{"compound": "Nb3IrPt2", "space_group": "#123", "system": "(101) face, 8.2 Å thick", "method": "BLYP", "work function [eV]": 3.89}
{"compound": "Sb3Se4", "system": "neutral Sb vacancy (site 1 of 2) in a sheet, 28-atom supercell", "method": "GGA-PBEsol", "remark": "doubtful", "work function [eV]": 5.25}
{"compound": "Ti5WGe2Si2", "space_group": "Cmmm", "system": "(010) surface, 8.7 Å film", "method": "HISS", "work function [eV]": 3.87}
{"compound": "MnTe2", "space_group": "Pa-3", "system": "(001) surface, 12.6 Å film", "method": "BLYP", "work function [eV]": 4.07}